First-principles data

CaBiAsO6 (space group P312, No. 149), (11-20)-plane biaxial strain: +0.5% by PBEsol -> strain energy E_s 0.321 meV atom⁻¹, mean in-plane stress σ_∥ (positive = tensile) 0.780 GPa
ordered MgSe0.5Te0.5 (space group I-42d, No. 122), (001)-plane biaxial strain: -2.4% by vdW-DF-cx -> strain energy E_s 4.725 meV atom⁻¹, mean in-plane stress σ_∥ (positive = tensile) -0.998 GPa
ordered Sc0.5In0.5N (space group C2/m, No. 12), [001] axis strained uniaxially by -1.2% by PBEsol -> strain energy E_s 1.598 meV atom⁻¹, uniaxial stress σ (positive in tension) -3.434 GPa
zinc-blende ZnS (space group F-43m, No. 216), strained +4.5% in shear between [110] and [001] by SevenNet-0+D3(BJ) (machine-learned potential) -> strain energy E_s 5.222 meV atom⁻¹, τ 1.909 GPa